DFT results

DFT (r2SCAN) run on amorphous In-Ga-Zn oxide (In:Ga:Zn = 1:2:1), O atom (bonded to 1 In, 1 Ga and 1 Zn; 3.75 Å from the defect) at interstitial H (charge -1; as H on metal; nearest metals Zn at 1.6 Å, Ga at 1.9 Å, Ga at 3.0 Å, Ga at 3.1 Å and Ga at 3.2 Å) (remark: not checked against measurements; a learned potential made the glass; usually not the lowest form at this charge; without the cell's charged background, about 0.2 eV higher per unit of positive charge; with the core hole its sign may differ) finished: initial-state O 1s binding-energy shift (relative to its element's mean in the defect-free film) = 0.05 eV, initial-state O 1s binding-energy shift (relative to the same atom without the defect) = 0.00 eV
DFT (r2SCAN) run on non-crystalline In–Ga–Zn oxide with [In]:[Ga]:[Zn] = 4:1:1, O atom (bonded to 3 In; 3.16 Å from the defect) at an O vacancy holding one H (charge +1; as H on metal; the missing O was bonded to 4 In; nearest metals In at 2.1 Å, In at 2.2 Å, In at 2.3 Å, In at 2.8 Å and In at 3.8 Å) (remark: not checked against measurements; a learned potential made the glass; without the cell's charged background, about 0.2 eV higher per unit of positive charge; with the core hole its sign may differ) finished: initial-state O 1s binding-energy shift (relative to its element's mean in the defect-free film) = -0.44 eV, initial-state O 1s binding-energy shift (relative to the same atom without the defect) = 0.11 eV
DFT (r2SCAN) run on amorphous InGaZnO4 quenched at 3 K/ps, O atom (bonded to 1 In, 1 Ga and 1 Zn; to 1 In, 2 Ga and 1 Zn without the defect; 2.69 Å from the defect) at an O vacancy holding one H (charge -1; as H on metal; the missing O was bonded to 3 Ga; nearest metals Ga at 1.7 Å, Ga at 2.0 Å, Ga at 2.2 Å, Ga at 3.0 Å and Zn at 3.3 Å) (remark: not checked against measurements; a learned potential made the glass; metals trap two of the electrons, and in HSE06 such forms are almost never as stable as charge +1; without the cell's charged background, about 0.2 eV higher per unit of positive charge; with the core hole its sign may differ) finished: initial-state O 1s binding-energy shift (relative to its element's mean in the defect-free film) = -0.41 eV, initial-state O 1s binding-energy shift (relative to the same atom without the defect) = -0.34 eV
DFT (r2SCAN) run on non-crystalline In-Zn oxide of metal composition In:Zn = 1:3, O atom (bonded to 1 In and 3 Zn; 3.63 Å from the defect) at interstitial H (charge +1; as a hydroxyl; nearest metals Zn at 2.4 Å, Zn at 2.5 Å, In at 2.6 Å, In at 2.9 Å and Zn at 2.9 Å) (remark: not checked against measurements; a learned potential made the glass; includes a lasting rearrangement of the glass; without the cell's charged background, about 0.2 eV higher per unit of positive charge; with the core hole its sign may differ) finished: initial-state O 1s binding-energy shift (relative to its element's mean in the defect-free film) = 0.16 eV, initial-state O 1s binding-energy shift (relative to the same atom without the defect) = 0.20 eV
DFT (r2SCAN) run on non-crystalline Ga-Zn oxide of metal composition Ga:Zn = 1:5, O atom (bonded to 1 Ga and 2 Zn; 3.69 Å from the defect) at an O vacancy holding one H (charge +1; as H on metal; the missing O was bonded to 5 Zn; nearest metals Zn at 1.9 Å, Zn at 2.3 Å, Zn at 2.3 Å, Zn at 2.4 Å and Zn at 2.7 Å) (remark: not checked against measurements; a learned potential made the glass; without the cell's charged background, about 0.2 eV higher per unit of positive charge; with the core hole its sign may differ) finished: initial-state O 1s binding-energy shift (relative to its element's mean in the defect-free film) = -0.30 eV, initial-state O 1s binding-energy shift (relative to the same atom without the defect) = -0.05 eV
DFT (r2SCAN) run on amorphous Ga-Zn oxide (Ga:Zn = 5:1), O atom (bonded to 3 Ga; 2.25 Å from the defect) at an O vacancy (charge 0; the missing O was bonded to 3 Ga; nearest metals Ga at 1.6 Å, Ga at 1.7 Å, Ga at 2.3 Å, Ga at 3.2 Å and Ga at 3.3 Å) (remark: not checked against measurements; a learned potential made the glass; includes a lasting rearrangement of the glass; with the core hole its sign may differ) finished: initial-state O 1s binding-energy shift (relative to its element's mean in the defect-free film) = 0.22 eV, initial-state O 1s binding-energy shift (relative to the same atom without the defect) = 0.10 eV
DFT (r2SCAN) run on non-crystalline In–Ga–Zn oxide with [In]:[Ga]:[Zn] = 3:2:1, O atom (bonded to 1 In and 2 Ga; 2.99 Å from the defect) at interstitial H (charge -1; as a hydroxyl; nearest metals Ga at 2.5 Å, In at 2.7 Å, In at 2.9 Å, In at 2.9 Å and In at 3.0 Å) (remark: not checked against measurements; a learned potential made the glass; it may ionize in a larger cell; metals trap two of the electrons, and in HSE06 such forms are almost never as stable as charge +1; includes a lasting rearrangement of the glass; without the cell's charged background, about 0.2 eV higher per unit of positive charge; with the core hole its sign may differ) finished: initial-state O 1s binding-energy shift (relative to its element's mean in the defect-free film) = -0.35 eV, initial-state O 1s binding-energy shift (relative to the same atom without the defect) = 0.06 eV
DFT (r2SCAN) run on non-crystalline In–Ga–Zn oxide with [In]:[Ga]:[Zn] = 1:4:1, O atom (bonded to 1 In and 2 Ga; 2.44 Å from the defect) at interstitial H (charge -1; as a hydroxyl; nearest metals Ga at 2.3 Å, Ga at 2.5 Å, Ga at 2.5 Å, Ga at 2.6 Å and Ga at 2.7 Å) (remark: not checked against measurements; a learned potential made the glass; it may ionize in a larger cell; metals trap two of the electrons, and in HSE06 such forms are almost never as stable as charge +1; without the cell's charged background, about 0.2 eV higher per unit of positive charge; with the core hole its sign may differ) finished: initial-state O 1s binding-energy shift (relative to its element's mean in the defect-free film) = -0.12 eV, initial-state O 1s binding-energy shift (relative to the same atom without the defect) = -0.15 eV
DFT (r2SCAN) run on non-crystalline In-Ga oxide of metal composition In:Ga = 3:1, O atom (bonded to 3 In and 1 Ga; 3.50 Å from the defect) at an O vacancy (charge 0; the missing O was bonded to 3 In; nearest metals In at 1.6 Å, In at 2.2 Å, In at 2.6 Å, In at 2.8 Å and Ga at 3.0 Å) (remark: not checked against measurements; a learned potential made the glass; with the core hole its sign may differ) finished: initial-state O 1s binding-energy shift (relative to its element's mean in the defect-free film) = -0.11 eV, initial-state O 1s binding-energy shift (relative to the same atom without the defect) = 0.00 eV
DFT (r2SCAN) run on non-crystalline In–Ga–Zn oxide with [In]:[Ga]:[Zn] = 2:3:1, O atom (bonded to 3 In; 3.73 Å from the defect) at interstitial H (charge +1; as a hydroxyl; nearest metals Ga at 2.3 Å, In at 2.6 Å, In at 2.7 Å, In at 2.9 Å and In at 2.9 Å) (remark: not checked against measurements; a learned potential made the glass; without the cell's charged background, about 0.2 eV higher per unit of positive charge; with the core hole its sign may differ) finished: initial-state O 1s binding-energy shift (relative to its element's mean in the defect-free film) = -0.30 eV, initial-state O 1s binding-energy shift (relative to the same atom without the defect) = 0.24 eV
DFT (r2SCAN) run on amorphous In-Ga oxide (In:Ga = 1:5), O atom (bonded to 1 In and 2 Ga; 2.74 Å from the defect) at interstitial H (charge +1; as a hydroxyl; nearest metals Ga at 2.2 Å, Ga at 2.5 Å, In at 2.6 Å, Ga at 2.8 Å and Ga at 3.0 Å) (remark: not checked against measurements; a learned potential made the glass; without the cell's charged background, about 0.2 eV higher per unit of positive charge; with the core hole its sign may differ) finished: initial-state O 1s binding-energy shift (relative to its element's mean in the defect-free film) = -0.31 eV, initial-state O 1s binding-energy shift (relative to the same atom without the defect) = -0.04 eV
DFT (r2SCAN) run on non-crystalline Ga-Zn oxide of metal composition Ga:Zn = 1:1, O atom (bonded to 1 Ga and 3 Zn; 3.63 Å from the defect) at interstitial H (charge +1; as a hydroxyl; nearest metals Ga at 2.4 Å, Zn at 2.4 Å, Ga at 2.7 Å, Ga at 2.7 Å and Zn at 2.9 Å) (remark: not checked against measurements; a learned potential made the glass; includes a lasting rearrangement of the glass; without the cell's charged background, about 0.2 eV higher per unit of positive charge; with the core hole its sign may differ) finished: initial-state O 1s binding-energy shift (relative to its element's mean in the defect-free film) = 0.35 eV, initial-state O 1s binding-energy shift (relative to the same atom without the defect) = 0.04 eV
DFT (r2SCAN) run on non-crystalline In–Ga–Zn oxide with [In]:[Ga]:[Zn] = 1:3:6, O atom (bonded to 1 Ga and 2 Zn; 3.03 Å from the defect) at an O vacancy with one H 4.2 Å away (charge -1; as H on metal; the missing O was bonded to 1 Ga and 3 Zn; the metals nearest to the vacant site are Zn at 1.4 Å, Zn at 1.4 Å, Zn at 1.6 Å, Zn at 3.4 Å and Zn at 3.4 Å) (remark: not checked against measurements; a learned potential made the glass; metals trap two of the electrons, and in HSE06 such forms are almost never as stable as charge +1; without the cell's charged background, about 0.2 eV higher per unit of positive charge; with the core hole its sign may differ) finished: initial-state O 1s binding-energy shift (relative to its element's mean in the defect-free film) = -0.49 eV, initial-state O 1s binding-energy shift (relative to the same atom without the defect) = -0.17 eV
DFT (r2SCAN) run on amorphous-phase In2O3, O atom (bonded to 4 In; 2.85 Å from the defect) at interstitial H (charge -1; as H on metal; nearest metals In at 2.1 Å, In at 2.2 Å, In at 2.4 Å, In at 2.5 Å and In at 3.2 Å) (remark: not checked against measurements; a learned potential made the glass; usually not the lowest form at this charge; includes a lasting rearrangement of the glass; without the cell's charged background, about 0.2 eV higher per unit of positive charge; with the core hole its sign may differ) finished: initial-state O 1s binding-energy shift (relative to its element's mean in the defect-free film) = -0.18 eV, initial-state O 1s binding-energy shift (relative to the same atom without the defect) = 0.09 eV
DFT (r2SCAN) run on amorphous In-Ga-Zn oxide (In:Ga:Zn = 1:1:4), O atom (bonded to 1 In, 1 Ga and 1 Zn; 3.34 Å from the defect) at an O vacancy with one H 3.0 Å away (charge -1; as H on metal; the missing O was bonded to 1 In and 2 Zn; the metals nearest to the vacant site are In at 1.5 Å, Zn at 1.7 Å, Zn at 2.6 Å, Ga at 3.1 Å and Zn at 3.1 Å) (remark: not checked against measurements; a learned potential made the glass; metals trap two of the electrons, and in HSE06 such forms are almost never as stable as charge +1; without the cell's charged background, about 0.2 eV higher per unit of positive charge; with the core hole its sign may differ) finished: initial-state O 1s binding-energy shift (relative to its element's mean in the defect-free film) = 0.12 eV, initial-state O 1s binding-energy shift (relative to the same atom without the defect) = 0.01 eV
DFT (r2SCAN) run on non-crystalline In-Zn oxide of metal composition In:Zn = 1:2, O atom (bonded to 1 In and 3 Zn; 2.63 Å from the defect) at an O vacancy with one H 2.9 Å away (charge -1; as H on metal; the missing O was bonded to 4 Zn; the metals nearest to the vacant site are Zn at 1.5 Å, Zn at 1.6 Å, Zn at 1.8 Å, Zn at 2.3 Å and Zn at 3.2 Å) (remark: not checked against measurements; a learned potential made the glass; it may ionize in a larger cell; metals trap two of the electrons, and in HSE06 such forms are almost never as stable as charge +1; without the cell's charged background, about 0.2 eV higher per unit of positive charge; with the core hole its sign may differ) finished: initial-state O 1s binding-energy shift (relative to its element's mean in the defect-free film) = -0.05 eV, initial-state O 1s binding-energy shift (relative to the same atom without the defect) = -0.07 eV
DFT (r2SCAN) run on non-crystalline In–Ga–Zn oxide with [In]:[Ga]:[Zn] = 3:1:1, O atom (bonded to 3 In; 2.64 Å from the defect) at interstitial H (charge -1; as H on metal; nearest metals Zn at 1.7 Å, In at 1.8 Å, Zn at 2.8 Å, Ga at 3.1 Å and In at 3.2 Å) (remark: not checked against measurements; a learned potential made the glass; usually not the lowest form at this charge; without the cell's charged background, about 0.2 eV higher per unit of positive charge; with the core hole its sign may differ) finished: initial-state O 1s binding-energy shift (relative to its element's mean in the defect-free film) = -0.34 eV, initial-state O 1s binding-energy shift (relative to the same atom without the defect) = -0.39 eV
DFT (r2SCAN) run on amorphous In-Ga-Zn oxide (In:Ga:Zn = 2:1:2), O atom (bonded to 2 In and 1 Ga; 3.53 Å from the defect) at an O vacancy (charge +2; the missing O was bonded to 1 In and 3 Zn; nearest metals Zn at 1.9 Å, Zn at 2.4 Å, Zn at 2.4 Å, In at 2.6 Å and Zn at 3.1 Å) (remark: not checked against measurements; a learned potential made the glass; without the cell's charged background, about 0.2 eV higher per unit of positive charge; with the core hole its sign may differ) finished: initial-state O 1s binding-energy shift (relative to its element's mean in the defect-free film) = 0.52 eV, initial-state O 1s binding-energy shift (relative to the same atom without the defect) = 0.44 eV
DFT (r2SCAN) run on non-crystalline In–Ga–Zn oxide with [In]:[Ga]:[Zn] = 2:1:3, O atom (bonded to 1 In and 3 Zn; 2.72 Å from the defect) at interstitial H (charge -1; as a hydroxyl; nearest metals Zn at 2.3 Å, Zn at 2.4 Å, Ga at 2.7 Å, Zn at 2.9 Å and Ga at 3.0 Å) (remark: not checked against measurements; a learned potential made the glass; it may ionize in a larger cell; metals trap two of the electrons, and in HSE06 such forms are almost never as stable as charge +1; without the cell's charged background, about 0.2 eV higher per unit of positive charge; with the core hole its sign may differ) finished: initial-state O 1s binding-energy shift (relative to its element's mean in the defect-free film) = -0.50 eV, initial-state O 1s binding-energy shift (relative to the same atom without the defect) = -0.40 eV
DFT (r2SCAN) run on amorphous In-Ga oxide (In:Ga = 2:1), O atom (bonded to 3 In and 1 Ga; 3.84 Å from the defect) at an O vacancy (charge +2; the missing O was bonded to 3 In; nearest metals In at 2.2 Å, In at 2.3 Å, In at 2.5 Å, In at 3.4 Å and In at 3.4 Å) (remark: not checked against measurements; a learned potential made the glass; without the cell's charged background, about 0.2 eV higher per unit of positive charge; with the core hole its sign may differ) finished: initial-state O 1s binding-energy shift (relative to its element's mean in the defect-free film) = 0.33 eV, initial-state O 1s binding-energy shift (relative to the same atom without the defect) = 0.31 eV
DFT (r2SCAN) run on non-crystalline In-Zn oxide of metal composition In:Zn = 2:1, O atom (bonded to 4 In; 3.13 Å from the defect) at an O vacancy holding two H (charge +2; as one H on metal and a hydroxyl; the missing O was bonded to 4 In; nearest metals In at 1.9 Å, In at 2.0 Å, In at 2.4 Å, In at 2.6 Å and In at 3.3 Å) (remark: not checked against measurements; a learned potential made the glass; includes a lasting rearrangement of the glass; without the cell's charged background, about 0.2 eV higher per unit of positive charge; with the core hole its sign may differ) finished: initial-state O 1s binding-energy shift (relative to its element's mean in the defect-free film) = -0.03 eV, initial-state O 1s binding-energy shift (relative to the same atom without the defect) = 0.04 eV
DFT (r2SCAN) run on non-crystalline In–Ga–Zn oxide with [In]:[Ga]:[Zn] = 5:1:6, O vacancy (charge +2) (remark: not checked against measurements; a learned potential made the glass; without the cell's charged background, about 0.2 eV higher per unit of positive charge; with the core hole its sign may differ; some sites aren't minima in HSE06; some sites include a lasting rearrangement of the glass) finished: initial-state O 1s binding-energy shift (averaged over the O within 4 Å of the defect, relative to the same atoms without it, mean over 28 sites) = 0.17 eV, initial-state O 1s binding-energy shift (averaged over the O within 4 Å of the defect, relative to the same atoms without it, lowest of 28 sites) = -0.19 eV, initial-state O 1s binding-energy shift (averaged over the O within 4 Å of the defect, relative to the same atoms without it, highest of 28 sites) = 0.40 eV
DFT (r2SCAN) run on amorphous-phase Ga2O3, O atom (bonded to 3 Ga; 2.98 Å from the defect) at an O vacancy (charge 0; the missing O was bonded to 3 Ga; nearest metals Ga at 1.4 Å, Ga at 1.7 Å, Ga at 2.3 Å, Ga at 3.0 Å and Ga at 3.6 Å) (remark: not checked against measurements; a learned potential made the glass; with the core hole its sign may differ) finished: initial-state O 1s binding-energy shift (relative to its element's mean in the defect-free film) = -0.03 eV, initial-state O 1s binding-energy shift (relative to the same atom without the defect) = -0.39 eV
DFT (r2SCAN) run on non-crystalline In–Ga–Zn oxide with [In]:[Ga]:[Zn] = 10:1:1, O atom (bonded to 2 In and 1 Ga; 2.55 Å from the defect) at an O vacancy holding one H (charge +1; as H on metal; the missing O was bonded to 1 In, 1 Ga and 1 Zn; nearest metals Ga at 1.8 Å, Zn at 2.0 Å, In at 2.2 Å, In at 3.3 Å and In at 3.7 Å) (remark: not checked against measurements; a learned potential made the glass; the structure isn't a minimum in HSE06; without the cell's charged background, about 0.2 eV higher per unit of positive charge; with the core hole its sign may differ) finished: initial-state O 1s binding-energy shift (relative to its element's mean in the defect-free film) = -0.37 eV, initial-state O 1s binding-energy shift (relative to the same atom without the defect) = 0.31 eV